| Formula | Symmetry | System | Method | Surface energy per unit area [J m-2] |
|---|---|---|---|---|
| BaY2ZnO5 | Pnma | (011) surface, ending in Zn over O | r²SCAN | 1.08 |
| Ca2RuO4 | P21/c | (100) surface, ending in O over Ca | r²SCAN | 0.93 |
| (01-12) hexagonal elpasolite CrNaCs2F6 surface | - | Cs-terminated, with F beneath | r²SCAN+U | 0.31 |
| (110) BeGeSb2 surface | I-42d | Sb-terminated, with BeGe beneath | r²SCAN+rVV10 | 0.90 |
| SmCu4Ag | F-43m | (110) surface, ending in half a plane of Cu over SmCu2Ag | r²SCAN | 1.55 |
| gadolinium tungsten oxide (Gd2W4O15) | P-1 | (001) surface plane, terminated by 2 O, with 2 W beneath | r²SCAN | 0.54 |
| (100) RbLi6B2O6F surface | Pnma | Li4O2-terminated, with F beneath | r²SCAN | 0.79 |
| niobium ruthenium boride (NbRuB) | Pmma | (001) surface plane, B-terminated, with 2 Ru beneath | r²SCAN | 3.13 |